According to HSE06, AgCu2AsSe2S2 [#42] has a calculated band gap of 0.89 eV.
At the HSEsol level, a gold-for-gallium substitution in rocksalt GaTe [#225] (1/16 substitution) shows a density of states N(E) averaged over approximately EF ± 0.4 eV of 0.313 states/eV per atom.
According to PBEsol, a sulfur-for-tellurium substitution in Y10In3Te3 [#189] (1/6 substitution) has a density of states N(E) averaged over approximately EF ± 0.4 eV of 0.785 states/eV per atom.
At the r²SCAN level, Sb substituting for Te (site 2 of 2) in Hg4STe3 [P-4m2] (8.33% Sb) shows a lattice constant a of 4.536 angstrom, a length of lattice vector c of 12.85 angstrom, a ⟨dNN⟩ (dopant site, 4-fold coordination) of 2.740 angstrom and a lattice volume change on a per-atom basis of -0.072 %.